Formula	Space group	System	Method	Remark	Result
CaRh$_{2}$SnO$_{6}$	C2/m, no. 12	temperature: 300	Boltzmann equation in PET-MAD, on a structure that the potential relaxed and DFT didn't	-	orientationally averaged κ$_{ph}$ at room temperature from the BTE with MLIP force constants 15.24 W/(m K); largest eigenvalue of the κ$_{l}$ tensor at room temperature (MLIP + BTE) 22.06 W/(m K); LTC in the most thermally resistive direction at room temperature from the phonon Boltzmann equation with MLIP force constants 4.93 W/(m K); ratio of κ$_{L}$ along the most conductive direction to that along the least conductive at room temperature (Boltzmann transport, ML interatomic potential) 4.48; average lattice thermal conductivity without isotope scattering at room temperature from the Boltzmann transport equation with a machine-learned interatomic potential 15.56 W/(m K); mean ratio of phonon linewidth to phonon frequency at room temperature from the Boltzmann equation with MLIP force constants 1.0 %
fluorite-type scandium dihydride	-	-	isotropic Eliashberg theory in PBEsol	-	T$_{c}$ (isotropic Migdal–Eliashberg) 0.0 K
La$_{3}$Ru	I$\bar{4}$2m, no. 121	-	r²SCAN	-	V/N 29.8 Å3/atom
Mg$_{2}$PBr	I$\bar{4}$2d, no. 122	-	r2SCAN+rVV10	-	pressure dependence of the mean index of refraction d⟨n⟩/dP 7.70 10⁻³ per GPa; maximum stress-optic coefficient 12.6 per TPa; maximum acousto-optical figure of merit n⁶p²/(ρv³) for longitudinal sound waves 3.01 10⁻¹⁵ s³/kg; max. Brillouin FOM (n⁷p²/ρv) 130.6 10⁻⁹ m² s/kg
YRh$_{2}$Zn$_{3}$	Cmm2, no. 35	-	PBEsol	-	mass density 8.42 g cm⁻³; N(E$_{F}$) 0.44 per eV per atom
WGe2	Pnma	-	r²SCAN	-	V/N 15.7 Å3/atom
MoI$_{2}$F$_{6}$	Fmm2, no. 42	-	r2SCAN, for the best-conducting or the mean polarisation	above a zero of ε1 at 3.10 eV that is too damped to count	lowest plasmon energy (best-conducting or mean polarization) 4.39 eV
Ti$_{2}$ZnN MAX phase	-	-	PBEsol	-	resistivity anisotropy ρ$_{max}$/ρ$_{min}$ 1.72; electron-phonon resistivity at room temperature along the direction of highest conductivity 27.22 μΩ-cm; resistivity of a square wire of width 8 nm at room temperature 39.7 μΩ-cm; τ$_{Drude}$(300 K) 11.4 fs; unscreened plasma energy ħω_p calculated with the PBEsol functional 3.68 eV; ρ$_{ph}$(77 K) from Ziman's resistivity formula 4.46 μΩ-cm